First-principles data

At the transition-state theory on ωB97M-V//PBE0-D3(BJ) level, the gas-phase reaction TiCp2(NMe2)2 → TiCp2H(NMe2) + MeN=CH2 (remark: not checked against measurements) shows a log10 of the high-pressure rate constant in s⁻¹ (200 °C) of -10.9, a log10 of the high-pressure rate constant in s⁻¹ (300 °C) of -6.8 and a log10 of the high-pressure rate constant in s⁻¹ (400 °C) of -3.9.
According to transition-state theory on ωB97M(2)//PBE0-D3(BJ), the gas-phase reaction SnH3(SH) → SnH2 + H2S (remark: not checked against measurements) has a log10 of the high-pressure rate constant in s⁻¹ (200 °C) of -8.3, a log10 of the high-pressure rate constant in s⁻¹ (300 °C) of -4.5 and a log10 of the high-pressure rate constant in s⁻¹ (400 °C) of -1.8.